DFT results

r2SCAN on HSE06 geometries run on gallium(III) nitride, (V_{Ga} + B_{Ga}) complex, charge -1, spin 1, about C1 symmetry, nucleus: Ga with 4 N at 1.93 to 2.00 Å, 2.0 Å from the atom with the most spin finished: e²qQ/h for ⁶⁹Ga = 15.0 MHz, spin-up minus spin-down electron count in the atom's Voronoi cell = -0.006 electrons